First-principles data

Task: estimate the r²SCAN-L result for Rb₃WO₃F₃ in R3, No. 146.
Answer: theoretical max. energy gap near EF 4.644 eV and theoretical ε(lowest unoccupied) − ε(highest occupied) 4.644 eV

Q: What does DFT-HSE06 give for CaCu₂SiS₄ in I4̄2m, No. 121?
A: The theoretical max. energy gap near EF is 3.047 eV and the theoretical ε(lowest unoccupied) − ε(highest occupied) is 3.047 eV.